{"formula": "AlVO3", "sg": "R3c", "xc": "GGA-PBE", "ΔEf [eV per atom]": -2.53}
{"formula": "Li2MgZnP2", "sg": "I-42d", "xc": "r2SCANh", "ΔEf [eV per atom]": -0.78}
{"formula": "V2O3F4", "sg": "Ima2, no. 46", "xc": "r2SCAN+U", "ΔEf [eV per atom]": -2.59}
{"formula": "potassium metaborate", "sg": "I-42d, no. 122", "experiment": "KBO2 (R-3c): formation enthalpy = -981.6 kJ/mol (298.15 K)", "xc": "r²SCAN", "ΔEf [eV per atom]": -2.25}
{"formula": "KAgCl3", "sg": "P21/c", "xc": "HSEsol", "ΔEf [eV per atom]": -1.11}
{"formula": "Nb2Al", "sg": "I4/mmm, no. 139", "case": "spin-restricted", "xc": "r²SCAN", "ΔEf [eV per atom]": -0.20}
{"formula": "BiOF", "sg": "P4mm", "xc": "GGA-PBE", "ΔEf [eV per atom]": -1.72}
{"formula": "CrB-type scandium monosilicide", "sg": "Cmcm, no. 63", "case": "spin-restricted", "xc": "GGA-PBE", "ΔEf [eV per atom]": -0.84}
{"formula": "MgBe2H6", "sg": "C2, no. 5", "xc": "r2SCANh", "ΔEf [eV per atom]": -0.13}
{"formula": "TlTaF6", "sg": "P42/mcm", "xc": "r²SCAN", "ΔEf [eV per atom]": -3.20}
{"formula": "RbLiP2S6", "sg": "C2", "xc": "r²SCAN", "ΔEf [eV per atom]": -0.70}
{"formula": "CuCd2InS4", "sg": "I-42m, no. 121", "xc": "r2SCAN+rVV10", "ΔEf [eV per atom]": -0.70}
{"formula": "AlCrF6", "sg": "Imma, no. 74", "xc": "r²SCAN", "ΔEf [eV per atom]": -3.46}
{"formula": "alpha-manganese selenide", "experiment": "formation enthalpy = -154.9 kJ/mol", "xc": "HSE06", "ΔEf [eV per atom]": -1.03}
{"formula": "BiPd2O4", "sg": "P-1, no. 2", "xc": "r²SCAN", "ΔEf [eV per atom]": -0.86}
{"formula": "K4Ra2PbAs4", "sg": "P63cm, no. 185", "xc": "r2SCAN+rVV10", "ΔEf [eV per atom]": -0.75}